{"compound": "K2AgSbBr6", "space_group": "P21/c, monoclinic", "method": "r2SCAN+rVV10", "calculated electronic band gap [eV]": 1.71}
{"compound": "Li2CdZnF6", "space_group": "R3, rhombohedral", "method": "hybrid DFT (HSE06)", "calculated electronic band gap [eV]": 6.34}
{"compound": "Cs2RbUSe4", "space_group": "P2/m, monoclinic", "method": "hybrid DFT (HSE06)", "calculated electronic band gap [eV]": 1.64}
{"compound": "Ba8PdPt4", "space_group": "Cm, monoclinic", "method": "DFT (r2SCAN)", "calculated electronic band gap [eV]": 0.00}